Compound  Symmetry  Functional  CBM energy minus n-type Fermi-level pinning energy [eV]  E_pin(p-type) − E_VBM [eV]
As2GeSe4  R-3m, #166  the study of doping limits (r2SCAN+rVV10, against HSE06's band edges)  0.95  0.36